Compound, Case, Theory, Remark, Binding energy (positive if bound) relative to interstitial H 5.3 Å into the amorphous SiO2 (Fermi level at the VBM of Si) [eV], Binding energy (positive if bound) relative to interstitial H 5.3 Å into the amorphous SiO2 (Fermi level at mid-gap of Si) [eV], Binding energy (positive if bound) relative to interstitial H 5.3 Å into the amorphous SiO2 (Fermi level at the CBM of Si) [eV]
Si dangling bond (backed by three O) with added H near the interface of SiO2 on Si(111), 4.8 Å into the a-SiO₂ from interface 2, DFT (r2SCAN), one site in one model; a lower structure may be missing; the same calculation in HSE06 missed its lab check, 3.17, 3.55, 3.90